First-principles data

According to DD-PBE0 on HSE06 geometries, La on Zr's site next to a vacancy of O in monoclinic ZrO2 (P21/c) (charge 0, spin 1/2, on the O site with 3 Zr at a mean 2.09 Å, about C1 symmetry, nucleus: Zr with 6 O at 2.03 to 2.28 Å, with the most spin) (remark: hardly checked against measurements for such a metal; the orbital term is left out, and may be large; the isotropic part lacks core polarization) has an axial ⁹¹Zr hyperfine coupling b (A∥ = a + 2b) of -14.7 MHz.